1. tetragonal (P42/nmc) HfO2 doped with 6.25 at.% C (cation basis), stress-free, one quasi-random Hf30C2O64 cell: r2SCAN+rVV10 (remark: the tetragonal cell is distorted, and is tetragonal only on average) Q_Bader(C), mean 2.36 e, Q_Bader(Hf), mean 2.73 e, Q_Bader(O), mean -1.36 e
2. antipolar Pbca phase of Hf0.5Zr0.5O2 with 6.25% C substitution on the cation sublattice, stress-free, one quasi-random Hf15Zr15C2O64 cell: r2SCAN+rVV10 Q_Bader(C), mean 2.36 e, Q_Bader(Hf), mean 2.73 e, Q_Bader(Zr), mean 2.68 e, Q_Bader(O), mean -1.34 e
3. monoclinic (P21/c) HfO2 with C on 3.12% of the cation sites, stress-free, one quasi-random Hf31CO64 cell: r2SCAN+rVV10 Q_Bader(C), mean 2.39 e, Q_Bader(Hf), mean 2.72 e, Q_Bader(O), mean -1.36 e
4. amorphous TaC, without spin: r²SCAN (remark: a learned potential made the glass) average net Bader charge of C -1.66 e, average net Bader charge of Ta 1.66 e